Calculated properties

Formula; Space group; Case; Method; Remark; Result; measured
PbSe; -; sheet; DFT-PBE; -; theoretical band-gap energy 1.90 eV; -
monoclinic TaNbO₅; Cm, #8; neutral O monovacancy (site 2 of 4), relative to the pure elements, supercell of 28 atoms; DFT-PBE; doubtful; ΔE_f 5.89 eV; -
hexagonal NbSiC₂; P6₃mc, #186; Sc dopant on a Nb site, 1 in every 8 substituted; DFT-PBEsol; -; "unit cell dimension a 3.197 Å; c-axis lattice parameter 11.03 Å; average bond length at the dopant site (4 nearest neighbors) 2.145 Å; change in average atomic volume 0.624 %"; -
tetragonal HfNbO₄; P-4m2, #115; vanadium dopant on a Hf site, 1 in every 4 substituted; DFT-PBE; -; DOS within ~0.4 eV of E_F 0.610 states/eV per atom; -
NiAs-type ScTe; P63/mmc; Y substituting for Sc, under +1% of biaxial strain in the (0001) plane, 1 in 18; DFT-r2SCAN; -; DOS within ~0.4 eV of E_F 0.682 states/eV per atom; -
monoclinic As₂Te₃; C2/m, #12; -; HSE06@PBE; -; theoretical band-gap energy 0.49 eV; band gap = 1.0 eV (298 K)
alpha-quartz BeF₂; -; -; DFT-PBEsol; -; E_form -3.26 eV per atom; formation enthalpy = -1026.8 kJ/mol (quartz type, 298 K)
rhombohedral Bi; R-3m; -; DFT-PBEsol; -; "unit cell dimension a 4.529 Å; c-axis lattice parameter 11.63 Å; calculated density 10.08 g cm⁻³; mean nearest-neighbour (NN) spacing 3.081 Å; minimum atomic pair distance r_min 3.081 Å"; a = 4.546 Å (rhombohedral), density = 9.75 g/cm³ (arsenic structure)
trigonal AgIn; P3m1, #156; (11-20)-oriented surface, 6.5 Å thin film; DFT-PBE; -; "mean nearest-neighbour (NN) spacing 2.877 Å; film thickness t from the outermost nuclear positions 5.202 Å; minimum atomic pair distance r_min 2.838 Å"; -
tetragonal YScInN₃; I4mm, #107; neutral N monovacancy (next to 1 In, 4 Sc and 1 Y), cell size N_atoms = 30; DFT-r2SCAN; -; "mean outward relaxation of the nearest neighbours around the defect 0.057 Å; displacement d_max of the most displaced host atom 0.455 Å"; -
SnBi; -; (100) film, about 9 Å thick, with Pb for the outermost Sn; DFT-PBE; -; "mean nearest-neighbour (NN) spacing 3.140 Å; vertical height h between the lowest and highest atoms 6.341 Å; nearest-neighbour separation between a substitutional atom and the host film 3.174 Å"; -
orthorhombic ScTaGe₄; F222, #22; (110)-oriented surface, 6.7 Å thin film; DFT-PBE; -; surface energy 1.24 J/m^2; -